At the Meep, on r²SCAN with the gap of HSE06 level, orthorhombic WSnO$_{4}$ shows a wire grid polariser extinction ratio (ER) at 248 nm of 14.7 dB and a wire grid polariser transmission at 248 nm of 61 %. According to r²SCAN+rVV10, RhSiSe (space group Pbca) has a mass density of 6.87 g cm⁻³, an energy above the convex hull of competing phases of 10 meV atom⁻¹ and an atomization energy per atom of 5.12 eV per atom. According to r²SCANh, Pa$_{3}$InN$_{6}$ (space group Cmc2$_{1}$) has a formation energy of -1.56 eV per atom. At the HSE06, with r²SCAN's spin-orbit correction level, Bi$_{6}$Mg$_{5}$CaBa$_{3}$ (space group P31m) (wavelength: 980, thickness: 1000, diameter: 20, bias: 1, gap: HSE06, bands: hse06) shows a calculated bandgap of the photodiode absorber of 0.59 eV. At the HSE06 level, Ba8Bi3C6H6Te3I4F15 (space group P3) (remark: without spin-orbit coupling) shows a calculated bandgap of 0.21 eV. At the AMSET (r²SCAN's bands fitted to HSE06's, with spin-orbit coupling) level, perovskite NaSbO$_{3}$ (temperature: 300, bands: hse06, carriers: electrons, doping: 19) shows an electron mobility at 300 K (AMSET) of 78 cm2/V·s, an electron mobility μ$_{e}$ at 300 K along the second-highest-mobility axis (AMSET) of 78 cm2/V·s, a fraction of electron scattering due to polar phonons in the pure crystal at 300 K of 96 %, an electron POP scattering rate at 300 K (undoped crystal) of 49.5 per ps, a μ$_{e}$ (n = 10¹⁹ cm⁻³, 300 K, AMSET) of 75 cm2/V·s and an electrical conductivity at an electron concentration of 10¹⁹ cm⁻³ and 300 K (AMSET) of 120 S/cm. At the HSE06 level, Si$_{4}$BC$_{4}$P (space group R3m) shows a calculated bandgap of 1.61 eV. At the r²SCAN+rVV10 level, the (01$\bar{1}$2) Hg$_{2}$Pt surface (space group P$\bar{3}$m1) shows a work function of 4.46 eV.